Calculated properties

Q: What does r2SCAN's harmonic phonons give for MgSnP2 (I-42d)?
A: The zero-point shift of the gap at a fixed lattice, with r2SCAN's phonons is -78 meV and the shift of the gap at 300 K at a fixed lattice, with r2SCAN's phonons is -181 meV.

Task: estimate the r2SCAN's harmonic phonons result for orthorhombic CaHfO3 (Pnma).
Answer: zero-point shift of the gap at a fixed lattice, with r2SCAN's phonons -465 meV and shift of the gap at 300 K at a fixed lattice, with r2SCAN's phonons -546 meV

Task: estimate the r2SCAN's harmonic phonons result for zinc blende lithium fluoride.
Answer: zero-point shift of the gap at a fixed lattice, with r2SCAN's phonons -977 meV and shift of the gap at 300 K at a fixed lattice, with r2SCAN's phonons -1229 meV